Calculated properties

We ran LC-ωPBE-D3(BJ)/SMD//B3LYP-D4 on the aqueous cleavage of the Si-O bond of Si(OSiH3)(OH)2-OH (a cluster model of SiO2) by H2F3⁻ (3 further explicit waters, etchant at 1 mol/L, associative path) (remark: this method missed its lab check; the change with temperature is unreliable) and found that its log10 of the Eyring rate per bond in s⁻¹ (80 °C, 1 mol/L of etchant) is 3.1.
We ran ωB97M-V/C-PCM//B3LYP-D4 on H₃O⁺-mediated hydrolytic cleavage of the Si-O linkage in SiH(CH₃)₂-OSiH₃, a cluster model for a silylated oxide or low-k dielectric film, in water (3 additional explicit H₂O, etchant at 1 mol L⁻¹, associative reaction path) (remark: this method missed its lab check; the change with temperature is unreliable; probably too high, as the hydronium must stay beside the bond) and found that its log10 of the Eyring rate per bond in s⁻¹ (80 °C, 1 mol/L of etchant) is -0.7 and its log10 of the Eyring rate per bond in s⁻¹ (160 °C, 1 mol/L of etchant) is 0.2.
When the aqueous cleavage of the Si-Ge bond of Si(OH)2-Ge on an edge of a ten-atom cage cut from silicon and capped with H, as on a (100) face, with Si elsewhere (a cluster model of SiGe) by HF2⁻ (3 additional explicit H₂O, etchant at 1 mol L⁻¹, associative reaction path) is calculated with PBE0-D3(BJ)/SMD//B3LYP-D4 (remark: this method missed its lab check; the change with temperature is unreliable; ωB97M-V's barriers for Ge and SiGe are far above those from measured etch rates), the log10 of the Eyring rate per bond in s⁻¹ (80 °C, 1 mol/L of etchant) is 4.4.
When the hydrolytic Si–N bond cleavage in the silicon nitride model cluster Si(NHSiH₃)₂(OH)–NHSiH₃ by water with CH₃COOH assistance in the aqueous phase (3 additional explicit H₂O, etchant at 1 mol L⁻¹, associative reaction path) is calculated with PBE0-D3(BJ)/SMD//B3LYP-D4 (remark: this method missed its lab check; the change with temperature is unreliable; ωB97M-V's Si-N barriers are far below those from measured etch rates), the log10 of the Eyring rate per bond in s⁻¹ (80 °C, 1 mol/L of etchant) is 1.9.
We ran PBE0-D3(BJ)/SMD//B3LYP-D4 on the aqueous cleavage of the Ge-O bond of GeF3-OSi(OH)3 (a cluster model of a silicate of Ge) by OH⁻ (3 further explicit waters, etchant at 1 mol/L, associative path) (remark: this method missed its lab check; the change with temperature is unreliable) and found that its log10 of the Eyring rate per bond in s⁻¹ (80 °C, 1 mol/L of etchant) is 6.7.
We ran r²SCAN-D4/SMD//B3LYP-D4 on the aqueous cleavage of the Zn-O bond of Zn(OH)(H2O)2-OGa(OH)2(H2O) (a cluster model of an oxide of In, Ga, Zn or Sn, such as IGZO or ITO) by H2O2 (keeping its O-O bond) (microsolvated by 3 extra waters, 1 mol/L etchant, metal binds the entering ligand first) (remark: this method missed its lab check; the change with temperature is unreliable; the metal has fewer neighbors than in many solids, so may react far more easily than its film; the metal may hold too few waters; ωB97M-V's barriers on metals are below measured ones; forms with a further bridge, which can be much lower, were left out) and found that its log10 of the Eyring rate per bond in s⁻¹ (80 °C, 1 mol/L of etchant) is 9.7.
We ran ωB97M-V/C-PCM//B3LYP-D4 on aqueous OH⁻ scission of the corner Si-C bond of SiH-CH₂ in the Si₄(CH₂)₆ cage cluster (other corners H-terminated), modelling SiC (extra explicit H2O: 3, etchant: 1 mol/L, pathway: direct, no adduct) (remark: this method missed its lab check; the change with temperature is unreliable) and found that its log10 of the Eyring rate per bond in s⁻¹ (80 °C, 1 mol/L of etchant) is -8.4.
When the In(OH)₂(H₂O)-AsH₂ + H₂O₂ reaction in water (In–As bond oxidation, cluster model of InAs) (3 more waters included explicitly, 1 mol dm⁻³ etchant, oxidation proceeds stepwise) is calculated with ωB97M-V/SMD//B3LYP-D4 (remark: this method missed its lab check; the change with temperature is unreliable; probably too high, as this functional overestimates saddles with a long O-O bond; the metal has fewer neighbors than in many solids, so may react far more easily than its film; the metal may hold too few waters; ωB97M-V's barriers on metals are below measured ones), the log10 of the Eyring rate per bond in s⁻¹ (80 °C, 1 mol/L of etchant) is -4.5.
We ran LC-ωPBE-D3(BJ)/SMD//B3LYP-D4 on Si-O bond breaking by HF₂⁻ (aqueous, SiO_xN_y cluster model Si(OH)₃-OSi(NH₂)₃) (3 additional explicit H₂O, etchant at 1 mol L⁻¹, associative reaction path) (remark: this method missed its lab check; the change with temperature is unreliable) and found that its log10 of the Eyring rate per bond in s⁻¹ (80 °C, 1 mol/L of etchant) is 5.7.
We ran r²SCAN-D4/SMD//B3LYP-D4 on the aqueous cleavage of the Si-O bond of SiF-O at a corner of the cube Si8O12, whose other corners bear H (a cluster model of SiO2) by F⁻ (3 additional explicit H₂O, etchant at 1 mol L⁻¹, associative reaction path) (remark: this method missed its lab check; the change with temperature is unreliable) and found that its log10 of the Eyring rate per bond in s⁻¹ (80 °C, 1 mol/L of etchant) is 2.5.
We ran DLPNO-CCSD(T)/CBS//B3LYP-D4 plus ωB97M-V/SMD solvation on Si–O bond hydrolysis of SiH(SiH₃)₂–OH (Si cluster model) in water (+3 explicit H2O, pure H2O, associative) (remark: this method missed its lab check; the change with temperature is unreliable) and found that its log10 of the Eyring rate per bond in s⁻¹ (80 °C, in pure water) is -4.4 and its log10 of the Eyring rate per bond in s⁻¹ (160 °C, in pure water) is -2.9.
When the combined attack of H₃PO₄ and H₃O⁺ on a Si(OH)₂F-OSiH₃ cluster representing SiO₂ with Si–O bond rupture in aqueous medium (microsolvated by 3 additional H2O, c(preassociated etchant) = 1 mol/L, associative path) is calculated with LC-ωPBE-D3(BJ)/SMD//B3LYP-D4 (remark: this method missed its lab check; the change with temperature is unreliable), the log10 of the Eyring rate per bond in s⁻¹ (80 °C, 1 mol/L of preassociated etchant) is 0.8 and the log10 of the Eyring rate per bond in s⁻¹ (160 °C, 1 mol/L of preassociated etchant) is 0.9.
We ran PBE0-D3(BJ)/SMD//B3LYP-D4 on aqueous-phase HF₂⁻ attack cleaving the Zr–N linkage of the ZrF₃-NHZr(OH)₃ cluster representing an oxidized zirconium nitride surface (microsolvated by 3 extra waters, 1 mol/L etchant, metal binds the entering ligand first) (remark: this method missed its lab check; the change with temperature is unreliable; the metal has fewer neighbors than in many solids, so may react far more easily than its film; the metal may hold too few waters; ωB97M-V's barriers on metals are below measured ones; forms with a further bridge, which can be much lower, were left out) and found that its log10 of the Eyring rate per bond in s⁻¹ (80 °C, 1 mol/L of etchant) is 3.5.
When the aqueous cleavage of the Si-O bond of Si(OH)2F-OSi(OH)3 (a cluster model of SiO2) by acid hydrolysis with H3O⁺ (1 further explicit water, etchant at 1 mol/L, associative path) is calculated with PBE0-D3(BJ)/SMD//B3LYP-D4 (remark: this method missed its lab check; the change with temperature is unreliable; with so few waters the barrier may be far off), the log10 of the Eyring rate per bond in s⁻¹ (80 °C, 1 mol/L of etchant) is -2.1 and the log10 of the Eyring rate per bond in s⁻¹ (160 °C, 1 mol/L of etchant) is -1.1.
When the aqueous cleavage of the Si-C bond of SiF3-C2H5 (a cluster model of a low-k film, as made or after a plasma) by HF2⁻ (3 further explicit waters, etchant at 1 mol/L, associative path) is calculated with PBE0-D3(BJ)/SMD//B3LYP-D4 (remark: this method missed its lab check; the change with temperature is unreliable), the log10 of the Eyring rate per bond in s⁻¹ (80 °C, 1 mol/L of etchant) is -6.7.
When the aqueous oxidation of the Si-Sb bond of SiF3-SbH2 (a cluster model of antimony-doped silicon) by peracetic acid (3 more waters included explicitly, 1 mol dm⁻³ etchant, oxidation proceeds stepwise) is calculated with ωB97M-V/C-PCM//B3LYP-D4 (remark: this method missed its lab check; the change with temperature is unreliable), the log10 of the Eyring rate per bond in s⁻¹ (80 °C, 1 mol/L of etchant) is 1.3.
When the aqueous oxidation of the Ge-Ge bond of GeH2(GeH3)-GeH3 (a cluster model of germanium) by HO2⁻ (4 further explicit waters, etchant at 1 mol/L, one-step oxidation) is calculated with PBE0-D3(BJ)/SMD//B3LYP-D4 (remark: this method missed its lab check; the change with temperature is unreliable; ωB97M-V's barriers for Ge and SiGe are far above those from measured etch rates), the log10 of the Eyring rate per bond in s⁻¹ (80 °C, 1 mol/L of etchant) is -5.0.
We ran PBE0-D3(BJ)/SMD//B3LYP-D4 on Si–Si bond oxidation by H₂O₂ in the presence of HF in water (SiH(SiH₃)(OH)-SiH₃ cluster model of Si) (3 more explicit waters, c(etchant) = 1 mol/L, etchant preassembled, oxidation in one step) (remark: this method missed its lab check; the change with temperature is unreliable) and found that its log10 of the Eyring rate per bond in s⁻¹ (80 °C, 1 mol/L of preassociated etchant) is -1.5.
When the aqueous cleavage of the Si-Si bond of SiH2F-SiH3 (a cluster model of silicon) by NH2O⁻ (3 further explicit waters, etchant at 1 mol/L, associative path) is calculated with ωB97M-V/C-PCM//B3LYP-D4 (remark: this method missed its lab check; the change with temperature is unreliable; rough, as its top isn't a saddle), the log10 of the Eyring rate per bond in s⁻¹ (80 °C, 1 mol/L of etchant) is 1.2.
We ran r²SCAN-D4/SMD//B3LYP-D4 on the aqueous etch step in which water, assisted by NH₃, cleaves the Si-Si bond of the Si cluster model Si(SiH₃)₂F-SiH₃ (3 additional explicit H₂O, etchant at 1 mol L⁻¹, associative reaction path) (remark: this method missed its lab check; the change with temperature is unreliable) and found that its log10 of the Eyring rate per bond in s⁻¹ (80 °C, 1 mol/L of etchant) is 4.1.
We ran ωB97M-V/C-PCM//B3LYP-D4 on the aqueous cleavage of the Si-O bond of Si((CH2)3NH2)(OH)2-OSiH3 (a cluster model of a low-k film or a silane's monolayer) by water (helped by H3PO4) (3 further explicit waters, etchant at 1 mol/L, associative path) (remark: this method missed its lab check; the change with temperature is unreliable) and found that its log10 of the Eyring rate per bond in s⁻¹ (80 °C, 1 mol/L of etchant) is 2.5 and its log10 of the Eyring rate per bond in s⁻¹ (160 °C, 1 mol/L of etchant) is 4.3.
We ran PBE0-D3(BJ)/SMD//B3LYP-D4 on H₂O₂-mediated Y–O bond scission in the Y₂O₃ model cluster Y(OH)F(H₂O)-OY(OH)₂(H₂O) in water without cleavage of the etchant's O–O bond (microsolvated by 3 extra waters, 1 mol/L etchant, metal binds the entering ligand first) (remark: this method missed its lab check; the metal has fewer neighbors than in many solids, so may react far more easily than its film; the metal may hold too few waters; ωB97M-V's barriers on metals are below measured ones; forms with a further bridge, which can be much lower, were left out) and found that its log10 of the Eyring rate per bond in s⁻¹ (25 °C, 1 mol/L of etchant) is 7.3.
When the breaking of the W-O bond in a cluster model of WO₃, WO₂(OH)-OWO₂OH, on reaction with OH⁻ in the aqueous phase (hydrolysis reaction, 4 additional explicit waters, etchant concentration 1 mol/L) is calculated with ωB97M-V/C-PCM//B3LYP-D4 (remark: this method missed its lab check; the change with temperature is unreliable; the metal has fewer neighbors than in many solids, so may react far more easily than its film; the metal may hold too few waters; ωB97M-V's barriers on metals are below measured ones; forms with a further bridge, which can be much lower, were left out), the log10 of the Eyring rate per bond in s⁻¹ (80 °C, 1 mol/L of etchant) is 7.9.
We ran PBE0-D3(BJ)/SMD//B3LYP-D4 on the aqueous cleavage of the Si-Si bond of SiF3-SiH2BH3⁻ (a cluster model of boron-doped silicon) by OH⁻ (3 further explicit waters, etchant at 1 mol/L, associative path) (remark: this method missed its lab check; the change with temperature is unreliable; continuum solvation is poor at so high a charge) and found that its log10 of the Eyring rate per bond in s⁻¹ (80 °C, 1 mol/L of etchant) is -4.6.